Crystal, Symmetry, Method, Result
HfFe6Zn6 intermetallic, "Immm, no. 71", DFT (r2SCAN), magnetic polarization J 0.87 T; degree of spin polarisation at the Fermi energy -37 %
Y3Zn3In2 intermetallic, "Cmcm, no. 63", DFT (r2SCAN), magnetic polarization J 0.038 T; degree of spin polarisation at the Fermi energy 22 %
La4GaC (lanthanum gallium carbide), "Cmc21, no. 36", DFT (r2SCAN), magnetic polarization J 0.015 T; degree of spin polarisation at the Fermi energy 9 %
LiEu2Al(CN2)4, "C2/c, no. 15", DFT (r2SCAN), magnetic polarization J 0.74 T